Computed values

| crystal | symmetry | case | functional | remark | result |
|---|---|---|---|---|---|
| cubic Ag | Fm-3m, #225 | impurity-diffusion jump of one iron atom into a neighboring silver vacancy, hop length 2.9 Å, hop vector (0, 0.5, 0.5) in units of the lattice vectors a, b, c | r²SCAN + a wind-force scattering model | this method missed its lab check; rough, as its electronic state may switch along the path; the functionals differ widely | K (= Z*w·ρ, j ∥ jump direction, negative along the electron flow) -177 uOhm cm |
| hexagonal Ru | P6_3/mmc, #194 | exchange of a host Ru atom with a neighboring Ru vacancy, hop length 2.64 Å, hop vector (0.33, 0.67, 0.5) in units of the lattice vectors a, b, c | r²SCAN + a wind-force scattering model | this method missed its lab check; its sign is often wrong in transition metals | K (= Z*w·ρ, j ∥ jump direction, negative along the electron flow) 158 uOhm cm; electromigration wind coefficient K, ρ × Z*_wind, with j ∥ c (negative = force in the direction of electron flow) 192 uOhm cm; wind-force coefficient K, product of the wind effective valence and the resistivity, with current normal to the c axis (negative = pushed with the electron flow) 94 uOhm cm |
| cubic Al | Fm-3m, #225 | impurity-diffusion jump of one rhenium atom into a neighboring aluminum vacancy, hop length 2.83 Å, hop vector (0, 0.5, 0.5) in units of the lattice vectors a, b, c | PBEsol + a wind-force scattering model | the same calculation in r2SCAN missed its lab check; may depend on the cell's size | K (= Z*w·ρ, j ∥ jump direction, negative along the electron flow) -1514 uOhm cm |
| cubic Nb | Im-3m, #229 | impurity-diffusion jump of one germanium atom into a neighboring niobium vacancy, hop length 2.86 Å, hop vector (0.5, 0.5, 0.5) in units of the lattice vectors a, b, c | RPBE + a wind-force scattering model | the same calculation in r2SCAN missed its lab check; its sign is often wrong in transition metals | K (= Z*w·ρ, j ∥ jump direction, negative along the electron flow) 74 uOhm cm |
| cubic Ta | Im-3m, #229 | impurity-diffusion jump of one copper atom into a neighboring tantalum vacancy, hop length 2.86 Å, hop vector (0.5, 0.5, 0.5) in units of the lattice vectors a, b, c | PBEsol + a wind-force scattering model | the same calculation in r2SCAN missed its lab check; its sign is often wrong in transition metals | K (= Z*w·ρ, j ∥ jump direction, negative along the electron flow) 55 uOhm cm |
| cubic W | Im-3m, #229 | impurity-diffusion jump of one vanadium atom into a neighboring tungsten vacancy, hop length 2.74 Å, hop vector (0.5, 0.5, 0.5) in units of the lattice vectors a, b, c | LAK + a wind-force scattering model | the same calculation in r2SCAN missed its lab check; the calculated sign isn't robust; its sign is often wrong in transition metals | K (= Z*w·ρ, j ∥ jump direction, negative along the electron flow) 6 uOhm cm |
| Ir | Fm-3m | jump of one solute Mg atom into a neighboring Ir vacancy, 2.72 Å jump with fractional vector 0, 0.5, 0.5 | LAK + a wind-force scattering model | the same calculation in r2SCAN missed its lab check; its sign is often wrong in transition metals | K (= Z*w·ρ, j ∥ jump direction, negative along the electron flow) 27 uOhm cm |
| cubic Au | Fm-3m, #225 | impurity-diffusion jump of one rhenium atom into a neighboring gold vacancy, hop length 2.92 Å, hop vector (0, 0.5, 0.5) in units of the lattice vectors a, b, c | PBEsol + a wind-force scattering model | the same calculation in r2SCAN missed its lab check; the functionals differ widely; not relaxed in its magnetic state; may depend on the cell's size | K (= Z*w·ρ, j ∥ jump direction, negative along the electron flow) -538 uOhm cm |
| cubic Mo | Im-3m, #229 | impurity-diffusion jump of one manganese atom into a neighboring molybdenum vacancy, hop length 2.73 Å, hop vector (0.5, 0.5, 0.5) in units of the lattice vectors a, b, c | PBEsol + a wind-force scattering model | the same calculation in r2SCAN missed its lab check; the functionals differ widely; its sign is often wrong in transition metals | K (= Z*w·ρ, j ∥ jump direction, negative along the electron flow) -56 uOhm cm |
| orthorhombic Sc1 Si1 | Cmcm, #63 | exchange of a host Sc atom with a neighboring Sc vacancy, hop length 3.49 Å, hop vector (-0.5, -0.22, -0.5) in units of the lattice vectors a, b, c | RPBE + a wind-force scattering model | the same calculation in r2SCAN missed its lab check; its sign is often wrong in transition metals | K (= Z*w·ρ, j ∥ jump direction, negative along the electron flow) -201 uOhm cm |